Relaxed structures from a DFT study of these cases:
- atomic S on the Si-terminated MnP-type RhSi(011) surface; axes b < a < c, 1.3 S atoms/nm²
- subsurface interstitial S under the Si-terminated MnP-type RhSi(011) surface; axes b < a < c, 1.3 S atoms/nm²
- inward diffusion of S at the Si-terminated MnP-type RhSi(011) surface; axes b < a < c, 1.3 S atoms/nm²
- outward diffusion of S at the Si-terminated MnP-type RhSi(011) surface; axes b < a < c, 1.3 S atoms/nm²
- the transition state for diffusion of S into the Si-terminated MnP-type RhSi(011) surface; axes b < a < c, 1.3 S atoms/nm²

They can include metastable forms, forms that only their symmetry keeps from distorting, and reference structures, such as a clean host or a free molecule. Many lattices were held, and may come from another functional. Learned potentials proposed many of the starting structures, and made any amorphous part.

A slab (32 Rh, 1 S and 32 Si atoms), relaxed in rev-vdW-DF2 with the first 20 atoms held:
65
Lattice="9.0261 0 0 -2.1576 8.7645 0 0 0 23.6" pbc="T T F"
Si 0.008 1.305 5.5
Si 6.682 4.062 5.5
Si 3.442 5.688 5.5
Si 1.09 8.444 5.5
Rh -0.078 3.615 6.226
Rh 4.418 3.594 6.226
Rh -1.174 7.976 6.226
Rh 3.356 7.998 6.226
Rh 2.271 1.739 6.491
Rh 6.801 1.761 6.491
Rh 1.209 6.143 6.491
Rh 5.705 6.121 6.491
Si 4.537 1.292 7.217
Si 2.185 4.05 7.217
Si -1.054 5.675 7.217
Si 5.619 8.432 7.217
Si 1.077 0.468 8.293
Si 7.751 3.225 8.293
Si 4.511 4.85 8.293
Si 2.159 7.607 8.293
Rh 5.504 2.734 9.057
Rh 1.016 2.769 9.055
Rh -0.087 7.116 9.061
Rh 4.456 7.147 9.065
Rh 3.348 0.88 9.277
Rh 7.894 0.92 9.275
Rh 2.308 5.304 9.28
Rh 6.784 5.263 9.293
Si 5.629 0.44 9.991
Si 3.268 3.194 10
Si 0.046 4.832 9.994
Si 6.698 7.577 10.013
Si -0.209 2.38 11.097
Si 5.575 4.026 11.098
Si 3.251 6.762 11.115
Si -0.01 8.399 11.099
Rh 2.065 1.945 11.8
Rh 6.548 1.917 11.8
Rh 0.966 6.299 11.818
Rh 5.52 6.314 11.898
Rh 4.412 0.066 12.023
Rh 8.945 0.095 12.035
Rh 7.836 4.44 12.021
Rh 3.349 4.475 12.032
Si 4.311 2.374 12.771
Si 1.086 4 12.793
Si -1.236 6.755 12.787
Si 4.518 8.393 12.794
Si 0.884 1.507 13.948
Si 6.749 3.149 13.898
Si 1.158 7.558 13.934
Si 4.313 5.837 13.976
Rh 3.225 1.111 14.546
Rh 7.652 0.984 14.564
Rh 2.044 5.387 14.559
Rh 6.637 5.481 14.578
Rh -0.067 3.572 14.836
Rh 4.488 3.581 14.794
Rh 3.38 7.933 14.819
Rh -1.089 7.975 14.771
Si 5.462 1.497 15.339
Si 5.673 7.529 15.34
Si 2.215 3.137 15.362
Si -0.019 5.995 15.586
S 7.668 4.662 16.625

A slab (32 Rh, 1 S and 32 Si atoms), relaxed in rev-vdW-DF2 with the first 20 atoms held:
65
Lattice="9.0261 0 0 -2.1576 8.7645 0 0 0 23.6" pbc="T T F"
Si 0.008 1.305 5.5
Si 6.682 4.062 5.5
Si 3.442 5.688 5.5
Si 1.09 8.444 5.5
Rh -0.078 3.615 6.226
Rh 4.418 3.594 6.226
Rh -1.174 7.976 6.226
Rh 3.356 7.998 6.226
Rh 2.271 1.739 6.491
Rh 6.801 1.761 6.491
Rh 1.209 6.143 6.491
Rh 5.705 6.121 6.491
Si 4.537 1.292 7.217
Si 2.185 4.05 7.217
Si -1.054 5.675 7.217
Si 5.619 8.432 7.217
Si 1.077 0.468 8.293
Si 7.751 3.225 8.293
Si 4.511 4.85 8.293
Si 2.159 7.607 8.293
Rh 4.447 7.154 9.044
Rh 5.503 2.728 9.063
Rh 1.021 2.765 9.064
Rh -0.086 7.114 9.054
Rh 3.356 0.872 9.299
Rh 7.892 0.926 9.278
Rh 2.298 5.305 9.277
Rh 6.78 5.258 9.269
Si 5.628 0.442 10.022
Si 3.266 3.189 9.997
Si 0.034 4.829 10.002
Si 6.709 7.573 9.977
Si -0.207 2.385 11.105
Si 5.582 4.01 11.1
Si 3.217 6.757 11.089
Si 0.004 8.393 11.106
Rh 2.069 1.946 11.835
Rh 6.55 1.916 11.825
Rh 0.949 6.299 11.827
Rh 5.497 6.329 11.771
Rh 8.957 0.088 11.995
Rh 7.842 4.439 12.024
Rh 3.342 4.476 12.015
Rh 4.441 0.021 12.101
Si 4.326 2.379 12.79
Si 1.081 4.007 12.806
Si -1.295 6.749 12.794
Si 4.575 8.367 12.761
Si 4.369 5.834 13.915
Si 0.887 1.433 13.971
Si 6.763 3.147 13.976
Si 1.084 7.529 13.963
Rh 7.647 0.94 14.51
Rh 3.227 1.1 14.538
Rh 6.674 5.456 14.548
Rh 2.07 5.354 14.566
Rh 3.289 7.916 14.719
Rh -0.044 3.536 14.826
Rh 4.495 3.58 14.805
Rh -1.139 7.955 14.821
Si 5.472 1.467 15.346
Si 2.226 3.087 15.34
Si -0.161 5.847 15.37
Si 5.645 7.47 15.537
S 4.078 7.108 16.891

A slab (32 Rh, 1 S and 32 Si atoms), relaxed in rev-vdW-DF2 with the first 20 atoms held:
65
Lattice="9.0261 0 0 -2.1576 8.7645 0 0 0 23.6" pbc="T T F"
Si 0.008 1.305 5.5
Si 6.682 4.062 5.5
Si 3.442 5.688 5.5
Si 1.09 8.444 5.5
Rh -0.078 3.615 6.226
Rh 4.418 3.594 6.226
Rh -1.174 7.976 6.226
Rh 3.356 7.998 6.226
Rh 2.271 1.739 6.491
Rh 6.801 1.761 6.491
Rh 1.209 6.143 6.491
Rh 5.705 6.121 6.491
Si 4.537 1.292 7.217
Si 2.185 4.05 7.217
Si -1.054 5.675 7.217
Si 5.619 8.432 7.217
Si 1.077 0.468 8.293
Si 7.751 3.225 8.293
Si 4.511 4.85 8.293
Si 2.159 7.607 8.293
Rh 4.451 7.154 9.049
Rh 5.501 2.734 9.056
Rh 1.018 2.768 9.053
Rh -0.088 7.114 9.056
Rh 3.347 0.878 9.281
Rh 7.893 0.923 9.274
Rh 2.304 5.306 9.283
Rh 6.785 5.259 9.284
Si 5.629 0.445 9.999
Si 3.268 3.195 10.007
Si 0.043 4.831 9.998
Si 6.704 7.577 9.999
Si -0.202 2.369 11.095
Si 5.581 4.012 11.104
Si 3.235 6.762 11.098
Si 0.003 8.381 11.103
Rh 2.069 1.931 11.815
Rh 6.557 1.914 11.82
Rh 5.498 6.324 11.813
Rh 0.974 6.293 11.853
Rh 4.416 0.053 12.029
Rh 8.955 0.074 12.04
Rh 7.85 4.436 12.015
Rh 3.352 4.465 12.054
Si 4.326 2.35 12.776
Si 1.08 3.974 12.78
Si -1.271 6.736 12.787
Si 4.53 8.379 12.79
Si 4.366 5.82 13.941
Si 0.923 1.447 13.95
Si 6.814 3.126 13.963
Si 1.174 7.503 13.97
Rh 7.704 0.935 14.583
Rh 3.266 1.051 14.572
Rh 2.11 5.336 14.557
Rh 6.695 5.448 14.559
Rh -0.016 3.569 14.828
Rh 4.519 3.551 14.782
Rh 3.406 7.911 14.806
Rh -1.081 7.956 14.809
Si 5.505 1.465 15.329
Si 2.265 3.045 15.336
Si 5.667 7.446 15.356
Si -0.2 5.897 15.475
S 1.183 4.967 16.82

A slab (32 Rh, 1 S and 32 Si atoms), relaxed in rev-vdW-DF2 with the first 20 atoms held:
65
Lattice="9.0261 0 0 -2.1576 8.7645 0 0 0 23.6" pbc="T T F"
Si 0.008 1.305 5.5
Si 6.682 4.062 5.5
Si 3.442 5.688 5.5
Si 1.09 8.444 5.5
Rh -0.078 3.615 6.226
Rh 4.418 3.594 6.226
Rh -1.174 7.976 6.226
Rh 3.356 7.998 6.226
Rh 2.271 1.739 6.491
Rh 6.801 1.761 6.491
Rh 1.209 6.143 6.491
Rh 5.705 6.121 6.491
Si 4.537 1.292 7.217
Si 2.185 4.05 7.217
Si -1.054 5.675 7.217
Si 5.619 8.432 7.217
Si 1.077 0.468 8.293
Si 7.751 3.225 8.293
Si 4.511 4.85 8.293
Si 2.159 7.607 8.293
Rh 5.501 2.734 9.039
Rh 1.012 2.774 9.047
Rh -0.087 7.115 9.07
Rh 4.448 7.149 9.054
Rh 3.349 0.883 9.272
Rh 7.9 0.911 9.289
Rh 2.306 5.302 9.284
Rh 6.786 5.255 9.274
Si 5.622 0.436 9.996
Si 3.283 3.199 10.003
Si 0.041 4.827 10.008
Si 6.7 7.562 9.997
Si -0.198 2.372 11.1
Si 5.609 3.982 11.102
Si 3.257 6.74 11.111
Si 0.015 8.383 11.11
Rh 2.071 1.943 11.772
Rh 6.567 1.888 11.792
Rh 0.982 6.294 11.841
Rh 5.537 6.297 11.816
Rh 4.419 0.054 12.059
Rh 8.943 0.091 12.055
Rh 3.407 4.431 12.065
Rh 7.88 4.414 12.059
Si 1.132 4.006 12.8
Si -1.262 6.734 12.828
Si 4.534 8.348 12.804
Si 4.346 2.315 12.868
Si 1.108 1.341 13.875
Si 6.84 3.051 13.897
Si 4.463 5.781 13.959
Si 1.255 7.535 13.95
Rh 2.198 5.379 14.556
Rh 6.765 5.372 14.616
Rh 3.315 1.016 14.735
Rh 3.495 7.908 14.83
Rh 4.68 3.453 14.894
Rh 0.144 3.651 14.929
Rh -1.113 7.902 14.871
S 8.194 1.595 15.055
Si 2.364 3.113 15.33
Si -0.02 5.921 15.406
Si 5.629 7.131 15.689
Si 5.312 1.326 15.907
Rh 7.284 0.391 16.642

A slab (32 Rh, 1 S and 32 Si atoms), relaxed in rev-vdW-DF2 with the first 20 atoms held:
65
Lattice="9.0261 0 0 -2.1576 8.7645 0 0 0 23.6" pbc="T T F"
Si 0.008 1.305 5.5
Si 6.682 4.062 5.5
Si 3.442 5.688 5.5
Si 1.09 8.444 5.5
Rh -0.078 3.615 6.226
Rh 4.418 3.594 6.226
Rh -1.174 7.976 6.226
Rh 3.356 7.998 6.226
Rh 2.271 1.739 6.491
Rh 6.801 1.761 6.491
Rh 1.209 6.143 6.491
Rh 5.705 6.121 6.491
Si 4.537 1.292 7.217
Si 2.185 4.05 7.217
Si -1.054 5.675 7.217
Si 5.619 8.432 7.217
Si 1.077 0.468 8.293
Si 7.751 3.225 8.293
Si 4.511 4.85 8.293
Si 2.159 7.607 8.293
Rh 5.497 2.742 9.065
Rh 0.992 2.772 9.066
Rh -0.084 7.112 9.07
Rh 4.45 7.142 9.055
Rh 3.351 0.872 9.278
Rh 7.89 0.911 9.268
Rh 2.302 5.282 9.282
Rh 6.786 5.286 9.259
Si 5.643 0.44 9.988
Si 3.271 3.185 10.022
Si 0.026 4.836 10.035
Si 6.694 7.588 10.055
Si 5.681 4.046 11.032
Si -0.256 2.351 11.112
Si 3.296 6.655 11.109
Si -0.006 8.347 11.121
Rh 2.002 1.967 11.719
Rh 6.574 1.833 11.782
Rh 0.992 6.235 11.866
Rh 5.543 6.283 11.894
Rh 7.879 4.4 12.038
Rh 2.282 8.674 11.989
Rh 8.993 0.047 12.14
Rh 3.408 4.431 12.08
Si 1.114 3.984 12.839
Si 4.57 8.378 12.818
Si -1.262 6.672 12.878
S 5.051 3.062 13.168
Si 3.569 1.56 13.315
Si 0.963 1.461 14.025
Si 1.2 7.577 14.024
Si 4.422 5.813 14.095
Rh 7.663 1.058 14.637
Rh 2.157 5.339 14.621
Rh 3.4 7.971 14.8
Rh 0.05 3.546 14.917
Rh 6.7 5.483 14.916
Rh -1.087 7.969 14.861
Rh 3.149 1.053 15.426
Si 6.851 3.194 15.421
Rh 4.52 3.613 15.385
Si -0.041 5.901 15.375
Si 5.665 7.565 15.447
Si 2.207 3.191 15.684
Si 5.448 1.308 15.817

A slab (32 Rh, 1 S and 32 Si atoms), relaxed in rev-vdW-DF2 with the first 20 atoms held:
65
Lattice="9.0261 0 0 -2.1576 8.7645 0 0 0 23.6" pbc="T T F"
Si 0.008 1.305 5.5
Si 6.682 4.062 5.5
Si 3.442 5.688 5.5
Si 1.09 8.444 5.5
Rh -0.078 3.615 6.226
Rh 4.418 3.594 6.226
Rh -1.174 7.976 6.226
Rh 3.356 7.998 6.226
Rh 2.271 1.739 6.491
Rh 6.801 1.761 6.491
Rh 1.209 6.143 6.491
Rh 5.705 6.121 6.491
Si 4.537 1.292 7.217
Si 2.185 4.05 7.217
Si -1.054 5.675 7.217
Si 5.619 8.432 7.217
Si 1.077 0.468 8.293
Si 7.751 3.225 8.293
Si 4.511 4.85 8.293
Si 2.159 7.607 8.293
Rh 5.499 2.741 9.034
Rh -0.093 7.116 9.03
Rh 4.444 7.15 9.042
Rh 1.013 2.759 9.057
Rh 3.351 0.884 9.303
Rh 7.906 0.91 9.3
Rh 2.303 5.286 9.278
Rh 6.789 5.262 9.275
Si 5.644 0.468 10.032
Si 3.267 3.189 10.033
Si 0.034 4.799 10.031
Si 6.695 7.561 10.025
Si -0.075 2.322 11.136
Si 5.709 3.938 11.094
Si 3.327 6.694 11.091
Si 0.042 8.33 11.063
Rh 1.041 6.258 11.767
Rh 6.683 1.842 11.912
Rh 5.563 6.225 11.886
Rh 2.186 1.822 12.01
Rh 4.506 0.008 12.125
Rh -1.048 4.349 12.124
Rh 3.387 4.406 12.102
Rh -2.157 8.761 12.122
Si 4.537 2.435 12.817
Si -1.232 6.639 12.81
Si 4.611 8.295 12.863
Si 1.191 3.964 12.96
S 1.368 7.1 13.946
Si 3.115 0.625 14.023
Si 0.819 1.431 14.003
Si 4.486 5.611 14.025
Si 6.851 3.029 14.081
Rh 7.727 0.827 14.728
Rh 6.851 5.37 14.655
Rh -0.957 7.903 14.834
Rh 2.27 5.153 14.87
Rh 3.467 7.783 14.868
Rh 0.068 3.446 14.979
Rh 4.586 3.374 14.967
Si 5.772 7.341 15.398
Si 5.664 1.382 15.679
Si -0.039 5.773 15.664
Si 2.292 3.053 15.863
Rh 3.44 1.088 16.166

A slab (32 Rh, 1 S and 32 Si atoms), relaxed in rev-vdW-DF2 with the first 20 atoms held:
65
Lattice="9.0261 0 0 -2.1576 8.7645 0 0 0 23.6" pbc="T T F"
Si 0.008 1.305 5.5
Si 6.682 4.062 5.5
Si 3.442 5.688 5.5
Si 1.09 8.444 5.5
Rh -0.078 3.615 6.226
Rh 4.418 3.594 6.226
Rh -1.174 7.976 6.226
Rh 3.356 7.998 6.226
Rh 2.271 1.739 6.491
Rh 6.801 1.761 6.491
Rh 1.209 6.143 6.491
Rh 5.705 6.121 6.491
Si 4.537 1.292 7.217
Si 2.185 4.05 7.217
Si -1.054 5.675 7.217
Si 5.619 8.432 7.217
Si 1.077 0.468 8.293
Si 7.751 3.225 8.293
Si 4.511 4.85 8.293
Si 2.159 7.607 8.293
Rh 5.504 2.738 9.033
Rh 1.01 2.773 9.034
Rh -0.096 7.118 9.044
Rh 4.443 7.148 9.048
Rh 3.359 0.872 9.272
Rh 7.892 0.912 9.285
Rh 2.297 5.308 9.283
Rh 6.791 5.254 9.285
Si 5.625 0.451 10.034
Si 3.292 3.201 9.98
Si 0.041 4.834 10.04
Si 6.7 7.555 10.018
Si -0.166 2.355 11.091
Si 5.66 3.944 11.112
Si 3.285 6.739 11.103
Si 0.069 8.318 11.108
Rh 2.124 1.899 11.733
Rh 5.569 6.271 11.842
Rh 6.624 1.869 11.873
Rh 1.04 6.256 11.905
Rh 3.423 4.417 12.025
Rh 4.484 0.014 12.137
Rh 9.005 0.048 12.062
Rh 7.93 4.388 12.12
Si 1.191 3.939 12.834
Si 4.616 8.378 12.809
Si 4.362 2.319 12.861
Si -1.197 6.721 12.878
Si 1.156 1.302 13.791
Si 6.94 3.022 13.992
S 4.5 5.664 14.025
Si 1.317 7.436 14.032
Rh 2.242 5.216 14.665
Rh 6.89 5.36 14.704
Rh 7.905 0.888 14.79
Rh 3.399 0.954 14.78
Rh 0.128 3.386 14.905
Rh 4.662 3.452 14.918
Rh 3.591 7.849 14.857
Rh -0.93 7.885 15.051
Si 0.059 5.734 15.448
Si 5.655 1.363 15.453
Si 5.804 7.319 15.512
Si 2.414 2.994 15.558
Si 0.836 1.263 16.268

A slab (32 Rh, 1 S and 32 Si atoms), relaxed in rev-vdW-DF2 with the first 20 atoms held:
65
Lattice="9.0261 0 0 -2.1576 8.7645 0 0 0 23.6" pbc="T T F"
Si 0.008 1.305 5.5
Si 6.682 4.062 5.5
Si 3.442 5.688 5.5
Si 1.09 8.444 5.5
Rh -0.078 3.615 6.226
Rh 4.418 3.594 6.226
Rh -1.174 7.976 6.226
Rh 3.356 7.998 6.226
Rh 2.271 1.739 6.491
Rh 6.801 1.761 6.491
Rh 1.209 6.143 6.491
Rh 5.705 6.121 6.491
Si 4.537 1.292 7.217
Si 2.185 4.05 7.217
Si -1.054 5.675 7.217
Si 5.619 8.432 7.217
Si 1.077 0.468 8.293
Si 7.751 3.225 8.293
Si 4.511 4.85 8.293
Si 2.159 7.607 8.293
Rh 5.513 2.725 9.05
Rh 4.456 7.137 9.049
Rh 1.001 2.768 9.08
Rh -0.09 7.114 9.096
Rh 2.255 5.322 9.229
Rh 6.771 5.278 9.215
Rh 3.371 0.861 9.345
Rh 7.906 0.919 9.308
Si 3.251 3.209 9.851
Si 5.66 0.431 10.085
Si -0.013 4.79 10.099
Si 6.715 7.574 10.055
Si 3.27 6.654 11.028
Si 5.995 3.886 11.06
Si -0.05 2.317 11.192
Si 0.063 8.37 11.157
Rh 0.981 6.226 11.81
Rh 5.72 6.215 11.785
Rh 6.72 1.757 11.967
Rh 2.166 1.908 12.028
S 3.733 3.721 11.999
Rh 0.06 0.016 12.146
Rh 2.379 8.642 12.142
Rh -1.019 4.297 12.3
Si -1.213 6.622 12.89
Si 4.673 8.149 12.87
Si 4.631 2.034 13.136
Si 1.257 4.094 13.152
Rh 3.337 5.567 13.162
Si 1.031 1.317 14.09
Si 6.848 2.999 14.111
Si 1.283 7.217 14.072
Rh 7.769 0.829 14.655
Rh 3.366 0.851 14.731
Rh 6.688 5.301 14.73
Rh 3.462 7.744 14.913
Rh -0.966 7.772 14.903
Rh 0.035 3.373 15.023
Rh 4.633 3.296 15.181
Si 4.388 5.594 15.419
Si 5.826 7.439 15.407
Rh 2.074 5.142 15.494
Si 2.302 2.796 15.647
Si -0.188 5.677 15.643
Si 5.601 1.227 15.658

A slab (32 Rh, 1 S and 32 Si atoms), relaxed in rev-vdW-DF2 with the first 20 atoms held:
65
Lattice="9.0261 0 0 -2.1576 8.7645 0 0 0 23.6" pbc="T T F"
Si 0.008 1.305 5.5
Si 6.682 4.062 5.5
Si 3.442 5.688 5.5
Si 1.09 8.444 5.5
Rh -0.078 3.615 6.226
Rh 4.418 3.594 6.226
Rh -1.174 7.976 6.226
Rh 3.356 7.998 6.226
Rh 2.271 1.739 6.491
Rh 6.801 1.761 6.491
Rh 1.209 6.143 6.491
Rh 5.705 6.121 6.491
Si 4.537 1.292 7.217
Si 2.185 4.05 7.217
Si -1.054 5.675 7.217
Si 5.619 8.432 7.217
Si 1.077 0.468 8.293
Si 7.751 3.225 8.293
Si 4.511 4.85 8.293
Si 2.159 7.607 8.293
Rh -0.094 7.115 9.05
Rh 5.502 2.736 9.06
Rh 1.019 2.768 9.059
Rh 4.454 7.148 9.055
Rh 3.349 0.877 9.272
Rh 7.894 0.924 9.28
Rh 2.3 5.308 9.277
Rh 6.785 5.258 9.287
Si 5.627 0.444 10.007
Si 3.271 3.195 9.99
Si 0.039 4.829 10.006
Si 6.699 7.567 9.998
Si -0.21 2.394 11.098
Si 5.596 4.02 11.11
Si 3.233 6.763 11.102
Si -0.001 8.383 11.097
Rh 2.071 1.934 11.796
Rh 6.552 1.918 11.821
Rh 0.961 6.295 11.821
Rh 5.497 6.328 11.847
Rh 4.42 0.044 12.045
Rh 8.943 0.086 12.012
Rh 7.856 4.445 12.043
Rh 3.349 4.476 12.022
Si 4.332 2.383 12.769
Si 1.115 4.018 12.81
Si -1.248 6.789 12.844
Si 4.531 8.376 12.789
Si 0.902 1.452 13.861
Si 1.232 7.434 13.949
Si 6.741 3.164 13.961
Si 4.358 5.783 14.003
Rh 3.241 0.993 14.472
Rh 7.678 0.963 14.529
Rh 6.73 5.487 14.572
Rh 2.096 5.292 14.667
Rh -0.043 3.515 14.767
Rh 4.448 3.518 14.818
Rh 3.431 7.907 14.821
Rh -1.024 8.004 15.015
Si 5.493 1.472 15.345
Si 5.711 7.489 15.347
Si -0.088 5.827 15.408
Si 2.17 2.948 15.549
S 2.138 0.982 16.619

A slab (32 Rh, 1 S and 32 Si atoms), relaxed in rev-vdW-DF2 with the first 20 atoms held:
65
Lattice="9.0261 0 0 -2.1576 8.7645 0 0 0 23.6" pbc="T T F"
Si 0.008 1.305 5.5
Si 6.682 4.062 5.5
Si 3.442 5.688 5.5
Si 1.09 8.444 5.5
Rh -0.078 3.615 6.226
Rh 4.418 3.594 6.226
Rh -1.174 7.976 6.226
Rh 3.356 7.998 6.226
Rh 2.271 1.739 6.491
Rh 6.801 1.761 6.491
Rh 1.209 6.143 6.491
Rh 5.705 6.121 6.491
Si 4.537 1.292 7.217
Si 2.185 4.05 7.217
Si -1.054 5.675 7.217
Si 5.619 8.432 7.217
Si 1.077 0.468 8.293
Si 7.751 3.225 8.293
Si 4.511 4.85 8.293
Si 2.159 7.607 8.293
Rh 1.019 2.781 9.026
Rh -0.088 7.104 9.007
Rh 5.5 2.744 9.09
Rh 4.454 7.151 9.05
Rh 3.346 0.882 9.278
Rh 7.911 0.921 9.282
Rh 2.294 5.303 9.268
Rh 6.776 5.271 9.309
Si 5.639 0.428 9.99
Si 0.04 4.838 10.046
Si 6.709 7.558 10.024
Si 3.247 3.191 10.07
Si -0.123 2.378 11.081
Si 5.585 4.09 11.126
Si 3.276 6.668 11.055
Si 0.072 8.3 11.072
Rh 6.476 1.984 11.686
Rh 2.095 1.897 11.917
Rh 1.044 6.23 11.899
Rh 4.381 0.046 11.998
Rh 5.514 6.306 12.013
Rh -2.033 8.734 12.042
Rh 3.406 4.406 12.135
Rh 7.913 4.382 12.112
Si 4.347 2.308 12.906
Si 1.146 3.934 12.916
Si -1.155 6.682 12.917
Si 3.982 7.809 13.138
S 7.426 0.696 13.272
Si 1.115 1.269 14.127
Si 6.945 3.069 14.092
Si 1.38 7.382 14.075
Si 4.549 5.628 14.237
Rh 3.479 0.897 14.734
Rh 6.881 5.358 14.727
Rh 2.273 5.16 14.783
Rh 0.139 3.372 14.99
Rh 4.735 3.352 14.981
Rh -0.894 7.815 14.99
Rh 7.856 0.875 15.427
Rh 3.545 7.676 15.369
Si 2.426 2.918 15.464
Si 0.089 5.706 15.477
Si 5.89 7.279 15.722
Si 5.575 1.277 15.771

A slab (32 Rh, 1 S and 32 Si atoms), relaxed in rev-vdW-DF2 with the first 20 atoms held:
65
Lattice="9.0261 0 0 -2.1576 8.7645 0 0 0 23.6" pbc="T T F"
Si 0.008 1.305 5.5
Si 6.682 4.062 5.5
Si 3.442 5.688 5.5
Si 1.09 8.444 5.5
Rh -0.078 3.615 6.226
Rh 4.418 3.594 6.226
Rh -1.174 7.976 6.226
Rh 3.356 7.998 6.226
Rh 2.271 1.739 6.491
Rh 6.801 1.761 6.491
Rh 1.209 6.143 6.491
Rh 5.705 6.121 6.491
Si 4.537 1.292 7.217
Si 2.185 4.05 7.217
Si -1.054 5.675 7.217
Si 5.619 8.432 7.217
Si 1.077 0.468 8.293
Si 7.751 3.225 8.293
Si 4.511 4.85 8.293
Si 2.159 7.607 8.293
Rh 5.5 2.739 9.042
Rh 1.013 2.769 9.036
Rh 4.448 7.15 9.044
Rh -0.091 7.125 9.057
Rh 3.349 0.88 9.288
Rh 7.895 0.918 9.256
Rh 2.314 5.293 9.295
Rh 6.786 5.271 9.285
Si 5.633 0.422 9.99
Si 3.253 3.181 10.04
Si 0.046 4.829 10.005
Si 6.701 7.59 10.044
Si -0.107 2.315 11.09
Si 5.608 4.001 11.064
Si 3.31 6.715 11.125
Si 0.043 8.339 11.13
Rh 6.61 1.866 11.715
Rh 2.114 1.872 11.912
Rh 1.035 6.232 11.859
Rh 5.568 6.28 11.879
Rh 7.889 4.389 12.033
Rh 4.482 0.001 12.05
Rh 8.987 0.048 12.139
Rh 3.448 4.385 12.125
Si 4.358 2.265 12.808
Si -1.193 6.698 12.839
Si 1.134 3.941 12.872
Si 4.581 8.362 12.875
S 6.955 2.978 13.813
Si 1.043 1.322 14.046
Si 4.47 5.76 13.996
Si 1.325 7.441 13.979
Rh 3.395 0.992 14.649
Rh 2.217 5.215 14.663
Rh 7.815 0.898 14.8
Rh 6.778 5.323 14.784
Rh 4.664 3.492 14.862
Rh -0.977 7.818 14.902
Rh 3.53 7.833 14.918
Rh 0.073 3.412 15.06
Si 0.073 5.791 15.392
Si 2.398 2.991 15.457
Si 5.787 7.379 15.479
Si 5.511 1.298 15.651
Si 6.871 3.306 16.244

A slab (32 Rh, 1 S and 32 Si atoms), relaxed in rev-vdW-DF2 with the first 20 atoms held:
65
Lattice="9.0261 0 0 -2.1576 8.7645 0 0 0 23.6" pbc="T T F"
Si 0.008 1.305 5.5
Si 6.682 4.062 5.5
Si 3.442 5.688 5.5
Si 1.09 8.444 5.5
Rh -0.078 3.615 6.226
Rh 4.418 3.594 6.226
Rh -1.174 7.976 6.226
Rh 3.356 7.998 6.226
Rh 2.271 1.739 6.491
Rh 6.801 1.761 6.491
Rh 1.209 6.143 6.491
Rh 5.705 6.121 6.491
Si 4.537 1.292 7.217
Si 2.185 4.05 7.217
Si -1.054 5.675 7.217
Si 5.619 8.432 7.217
Si 1.077 0.468 8.293
Si 7.751 3.225 8.293
Si 4.511 4.85 8.293
Si 2.159 7.607 8.293
Rh 5.45 2.707 8.879
Rh 0.966 2.77 9.088
Rh 6.74 5.295 9.124
Rh -0.094 7.109 9.085
Rh 4.46 7.159 9.072
Rh 3.362 0.842 9.306
Rh 7.861 0.949 9.295
Rh 2.335 5.292 9.299
Si 5.66 0.359 10.125
Si 3.17 3.171 10.077
Si 6.745 7.66 10.13
Si 0.122 4.838 10.191
Si 0.056 2.09 11.226
Si 5.382 2.879 11.151
S 6.597 4.573 11.217
Si 3.467 6.598 11.214
Si 0.234 8.138 11.217
Rh 2.297 1.698 11.982
Rh 1.279 6.072 12.089
Rh 6.941 1.571 12.237
Rh 3.672 4.182 12.241
Rh 5.593 6.269 12.224
Rh 2.471 8.655 12.243
Rh -1.928 8.547 12.326
Rh -0.713 4.099 12.523
Si 1.54 3.72 13.061
Si -0.9 6.551 13.122
Si 4.469 2.086 13.246
Si 4.661 8.188 13.194
Si 1.333 1.129 14.188
Si 1.616 7.252 14.24
Si 7.113 2.864 14.312
Si 4.723 5.534 14.318
Rh 8.063 0.682 14.895
Rh 2.493 5.031 14.876
Rh 7.085 5.198 14.901
Rh 3.657 0.753 15.023
Rh 0.345 3.25 15.05
Rh 4.891 3.284 15.195
Rh -0.678 7.683 15.165
Rh 3.783 7.615 15.284
Si 0.304 5.574 15.602
Si 5.894 1.183 15.735
Si 2.597 2.778 15.663
Si 6.086 7.197 15.655

A slab (32 Rh, 1 S and 32 Si atoms), relaxed in rev-vdW-DF2 with the first 20 atoms held:
65
Lattice="9.0261 0 0 -2.1576 8.7645 0 0 0 23.6" pbc="T T F"
Si 0.008 1.305 5.5
Si 6.682 4.062 5.5
Si 3.442 5.688 5.5
Si 1.09 8.444 5.5
Rh -0.078 3.615 6.226
Rh 4.418 3.594 6.226
Rh -1.174 7.976 6.226
Rh 3.356 7.998 6.226
Rh 2.271 1.739 6.491
Rh 6.801 1.761 6.491
Rh 1.209 6.143 6.491
Rh 5.705 6.121 6.491
Si 4.537 1.292 7.217
Si 2.185 4.05 7.217
Si -1.054 5.675 7.217
Si 5.619 8.432 7.217
Si 1.077 0.468 8.293
Si 7.751 3.225 8.293
Si 4.511 4.85 8.293
Si 2.159 7.607 8.293
Rh 5.485 2.76 8.983
Rh 1.001 2.756 9.139
Rh -0.085 7.125 9.051
Rh 4.445 7.163 9.097
Rh 7.828 0.95 9.22
Rh 2.348 5.282 9.242
Rh 6.774 5.3 9.224
Rh 3.335 0.912 9.256
Si 0.099 4.807 9.984
Si 5.603 0.461 10.109
Si 3.254 3.192 10.094
Si 6.668 7.639 10.179
Si 0.168 8.324 11.031
Si 0.037 1.63 11.097
Si 5.675 3.522 11.161
Si 3.385 6.677 11.184
S 7.255 4.974 11.608
Rh 1.168 6.139 11.732
Rh 2.219 1.794 12.015
Rh 6.875 1.622 12.108
Rh 3.622 4.24 12.229
Rh 5.473 6.309 12.159
Rh 2.394 8.712 12.233
Rh -0.118 3.617 12.296
Rh -1.811 8.471 12.449
Si 4.546 2.186 13.026
Si 4.586 8.223 13.14
Si 0.454 7.682 13.371
Si 1.628 4.626 13.461
Si 7.16 2.973 14.128
Si 1.254 1.326 14.187
Si 4.55 5.646 14.289
Rh 7.027 5.313 14.527
Rh 8.03 0.768 14.789
Rh 3.56 0.833 14.913
Rh 4.832 3.368 15.009
Rh 0.334 3.394 15.11
Rh -0.747 7.827 15.311
Rh 3.776 7.74 15.359
Rh 2.474 5.236 15.497
Si 6.042 7.247 15.498
Si 5.882 1.334 15.553
Si 0.047 5.625 15.639
Si 2.595 2.864 15.727
Si 1.541 7.477 16.054
